Computed values

[PBEsol] Au2Ca5(001) surface [C2/c, monoclinic], 7.6-Å-thick slab: surface energy = 0.7 J/m2
[r2SCAN] MgFe6Ge4 [R-3m], (10-11) surface, 4.2 Å film (remark: doubtful): surface energy = 1.3 J/m2